At the r2SCAN+rVV10 level, HfI4 adsorbed on a full inhibitor layer of ethanol (bound by EtOH → C2H5O* + ½ H2; 4.7 per nm²) on Cu (111), bare (1.48 nm² supercell) shows a shortest distance from the molecule's I to an inhibitor's H of 3.18 Å, a height of the precursor's Hf above the undisturbed layer's top heavy atom of 3.8 Å and a net Bader charge of the adsorbed molecule of -0.02 e.